Computed values

According to DFT (r2SCAN), Ca5LaAg4Ga2 (space group I4mm, #107) (large pair separation) has a minimum La–La separation of 6.480 angstrom.